{"formula": "RuAl intermetallic", "sg": "Pm-3m", "case": "antisite disorder, LRO parameter η = 0.75 (η = 1 perfectly ordered, η = 0 random), spins initialized parallel", "xc": "PBEsol", "typical Al–Al nearest-neighbor distance [Å]": 2.70, "typical dNN(Al→Ru) [Å]": 2.53, "typical Ru–Ru nearest-neighbor distance [Å]": 2.64}